Compound; Space group; Case; Theory; Remark; Result
Cs3RbCu2P2; Pm; -3.6% biaxial strain in the (100) plane, other dimensions held; r2SCAN+D4; doubtful; "mean clamped-ion dielectric constant 6.376; long-wavelength index of refraction (isotropic average) 2.525"
In3Sb2; P-3m1; -; hybrid DFT (HSE06); -; wavenumber of the lowest-lying optical phonon at the Brillouin zone centre (negative if imaginary) 53.30 cm⁻¹
ordered Cd0.5Hg0.5Sn0.5Ge0.5As2; I-4; -; LAK; -; density of states N(E) averaged over approximately E_F ± 0.4 eV 0.098 states/eV per atom
ordered Ga0.5Al0.5BAs2; Pm; -; SCAN; -; calculated energy gap 0.67 eV
TiRhAl2; P4/mmm; -; MS2; doubtful: it includes the strain energy of another functional's geometry; formation energy -0.72 eV/atom
RbNaMg2Sb2; P4mm; on the lattice of RbNaMg2As2; hybrid DFT (HSE06); -; calculated direct band gap 1.752 eV
1T-vanadium diselenide; P-3m1; -; BEEF-vdW; -; magnetic moment 0.29 μB per atom
InGaSe3; Cmc21; -; PBEsol+D3(BJ); -; electron band mass 0.11 m₀